Computed values

Calculations on the gas-phase dissociative ionization e⁻ + LaCl2(SMe) → LaCl2⁺ + SMe + 2 e⁻ with CCSD(T)//ωB97X-D3(BJ) (remark: not checked against measurements) yield a thermochemical threshold energy at 0 K of 9.68 eV.

With PBE0-D3(BJ)//ωB97X-D3(BJ), we obtain for the gas-phase dissociative electron attachment e⁻ + GeH3(iBu) → GeH2(iBu)⁻ + H (remark: not checked against measurements) a thermochemical threshold energy at 0 K of 2.02 eV.

With B2GP-PLYP-D3(BJ)//ωB97X-D3(BJ), we obtain for the gas-phase dissociative electron attachment e⁻ + CrO2Me2 → CrO2Me⁻ + CH3 (remark: not checked against measurements; the double hybrid and the other functionals disagree) a thermochemical threshold energy at 0 K of 0.76 eV.

Calculations on the gas-phase dissociative electron attachment e⁻ + InMe2(SiMe3) → InMe(SiMe3)⁻ + CH3 with B2GP-PLYP-D3(BJ)//ωB97X-D3(BJ) (remark: not checked against measurements) yield a thermochemical threshold energy at 0 K of 1.29 eV.